DFT results

compound & space group & case & method & remark & average distance between Li and its 6 nearest neighbours [Å] \\
\hline
sodium lithium bismuth telluride NaLiBi$_2$Te$_4$ & Pmma, #51 & 2 + 2 superlattice & r²SCAN & doubtful: differences from other cells or methods may come from unequal k-meshes, smearings or other settings & 3.183 \\